DFT results

tetragonal Nb2Rh2In (I4/mmm, No. 139)
functional: r2SCAN+D3(BJ)-ATM
formation energy: -0.41 eV per atom

orthorhombic NbPdSi (Pnma, No. 62), +1% uniaxial strain along [100]
functional: optB86b-vdW
calculated band gap: 0.00 eV

monoclinic RbCaVI2Cl4 (C2, No. 5), spins ferromagnetic
functional: B3LYP
remark: doubtful
calculated band gap: 2.75 eV

orthorhombic CsYHgSe3 (Cmcm, No. 63), +1.5% uniaxial strain along [010], other dimensions held
functional: PET-OMAD-S+D3(BJ) (machine-learned potential)
energy relative to the unstrained cell: 0.727 meV/atom
uniaxial stress, positive in tension: 0.564 GPa

orthorhombic PbH3Br (Cmc2_1, No. 36), at 5 GPa
functional: HSE06+D3
longest distance from Br to its first shell of neighbours: 2.969 Å
change in volume: -23.52 %

monoclinic ordered InGaS0.5Se2.5 (Cm, No. 8)
functional: PET-MAD-S 1.6+D3(BJ) (machine-learned potential)
remark: without LO-TO splitting
highest zone-center phonon frequency: 277 cm⁻¹

orthorhombic ordered AlP0.25As0.25Sb0.5 (Amm2, No. 38), at 1 GPa
functional: PBEsol
bulk modulus: 69 GPa

rhombohedral ordered BeZnS0.5Te1.5 (R3m, No. 160)
functional: PBEsol
elastic Debye temperature: 297.3 K

tetragonal TaCo2Al3 (P4/mmm, No. 123)
functional: HSE06
density of states within about 0.2 eV of the Fermi level: 0.223 states/eV per atom

Sb4Te3 (R-3m), -3% uniaxial strain along [11-20]
functional: LDA
remark: doubtful: it relaxed to a cell whose proportions differ from the given one's by over 8%
calculated band gap: 0.00 eV

orthorhombic PbSn2Se3 (Immm, No. 71), +2.25% biaxial strain in the (001) plane, other dimensions held
functional: r2SCAN
mean distance to the nearest neighbour: 3.049 Å
shortest distance from Se to its first shell of neighbours: 3.032 Å
longest distance from Se to its first shell of neighbours: 3.112 Å

orthorhombic C3H20N4O10 (Fmm2, No. 42), at 4 GPa
functional: r2SCAN+D3(BJ)
calculated band gap: 5.96 eV

orthorhombic Ga2GeS5 (Cmcm, No. 63)
functional: HSE06
onset of strong absorption (10 per μm): 2.798 eV
reflectance at 589 nm: 22.02 %
refractive index at 589 nm: 2.768
extinction coefficient at 589 nm: 0.007
refractive index at 193 nm: 1.952
extinction coefficient at 193 nm: 1.548

MnFe6Ge (P-6m2), +2.4% uniaxial strain along [11-20]
functional: HSE06
spin polarisation near the Fermi level: -32.41 %
largest spin moment on one atom: 3.772 μB

K4NaLiB2P4 (Cm)
functional: PBEsol
calculated band gap: 1.76 eV

Nb2TiGeC4 (P3m1)
functional: HSEsol+SOC
density of states within about 0.2 eV of the Fermi level: 0.199 states/eV per atom